Calculated properties

At the DFT (PBEsol) level, Fe4Sb3AsS4 (P1, no. 1) shows an energy of mixing from FeSbS and FeAsS in the P21/c structure of 17.91 meV/atom.